Simulation summary

Q: What does r²SCAN give for the (110) Cr6Ti5HfGe6 surface in P21/m?
A: The surface energy is 1.97 J/m².

Q: What does r2SCAN+rVV10 give for Zr2Te3F2 in P-1?
A: The net magnetic moment is 0.00 μB per atom.

Q: What does r2SCAN+rVV10 give for AlScPdTe5 in P3m1 (no spin)?
A: The density is 5.87 g/cm³, the cohesive energy is 3.83 eV/atom and the states at Fermi level is 0.271 per eV per atom.

Q: What does r2SCAN+U+rVV10 give for CoBi2O5 in P1?
A: The net magnetic moment is 0.00 μB per atom.